Simulation summary

Formula  Space group  Functional  ⟨V_Bader⟩(Pd) [Å³]  ⟨V_Bader⟩(Cu) [Å³]  ⟨V_Bader⟩(In) [Å³]
Pd8Cu2In  #12  DFT-r2SCAN  15.6  11.4  14.1